DFT results

| Crystal | Space group | Functional | Result |
|---|---|---|---|
| NaHSe | P21/m | PET-OMAD-S (machine-learned potential) | G_VRH 5.92 GPa; Young's modulus (Voigt–Reuss–Hill average) 16.17 GPa; isotropic Poisson ratio (VRH) 0.367; longitudinal sound speed in the polycrystalline material 3.043 km/s; transverse sound velocity v_t of the polycrystalline aggregate 1.395 km/s; θ_D from elastic constants 176.2 K |
| tetragonal MnPtNi2 | P4/mmm | SevenNet-0 (machine-learned potential) | G_VRH 58.04 GPa; Young's modulus (Voigt–Reuss–Hill average) 151.2 GPa; elastic stiffness constant C11 177.9 GPa; elastic stiffness constant C12 118.0 GPa; elastic stiffness constant C13 92.07 GPa; elastic stiffness constant C33 190.8 GPa |
| tetragonal Cs2K2OBr2 | I4/mmm | SevenNet-l3i5 (machine-learned potential) | G_VRH 3.71 GPa; Young's modulus (Voigt–Reuss–Hill average) 10.08 GPa; elastic stiffness constant C11 27.04 GPa; elastic stiffness constant C12 10.31 GPa; elastic stiffness constant C13 4.55 GPa; elastic stiffness constant C33 18.56 GPa |
| tetragonal ZrSi4C5 | I-4 | PET-OMAD-S (machine-learned potential) | G_VRH 85.09 GPa; Young's modulus (Voigt–Reuss–Hill average) 222.3 GPa; elastic stiffness constant C11 287.3 GPa; elastic stiffness constant C12 134.3 GPa; elastic stiffness constant C13 147.1 GPa; elastic stiffness constant C33 293.8 GPa |
| W5TaN6 | P3m1 | PET-OMat-S (machine-learned potential) | G_VRH 75.86 GPa; Young's modulus (Voigt–Reuss–Hill average) 209.5 GPa; elastic stiffness constant C11 370.7 GPa; elastic stiffness constant C12 224.5 GPa; elastic stiffness constant C13 216.8 GPa; elastic stiffness constant C33 657.7 GPa |
| tetragonal Cd2La2Sb2N | I4/mmm | PET-OMAD-S (machine-learned potential) | G_VRH 14.51 GPa; Young's modulus (Voigt–Reuss–Hill average) 40.46 GPa; elastic stiffness constant C11 87.62 GPa; elastic stiffness constant C12 58.60 GPa; elastic stiffness constant C13 35.97 GPa; elastic stiffness constant C33 137.5 GPa |
| In2AgZn | Pm | PET-OMAD-S (machine-learned potential) | G_VRH 17.14 GPa; Young's modulus (Voigt–Reuss–Hill average) 46.94 GPa; isotropic Poisson ratio (VRH) 0.369; longitudinal sound speed in the polycrystalline material 3.166 km/s; transverse sound velocity v_t of the polycrystalline aggregate 1.440 km/s; θ_D from elastic constants 177.4 K |
| monoclinic KTlPdCl3Br | Pm | LC-ωPBE+SOC | G_VRH 7.20 GPa; Young's modulus (Voigt–Reuss–Hill average) 18.23 GPa; Γ-point frequency of the computational cell's topmost phonon branch 339.9 cm^-1; E_mix (ref. Tl2PdCl3Br and K2PdCl3Br, both Amm2) 0.595 meV per atom; isotropic Poisson ratio (VRH) 0.266; longitudinal sound speed in the polycrystalline material 2.381 km/s |